{"compound": "Nb₂CN(100) slab", "space_group": "No. 44", "system": "6.0 Å thick film", "method": "r2SCAN", "density of states within about 0.2 eV of the Fermi level [states/eV per atom]": 0.592}
{"compound": "MoSSe", "space_group": "P3m1", "system": "sheet, 3 layers", "method": "HSE06@PBE", "remark": "doubtful", "ionization potential [eV]": 4.82}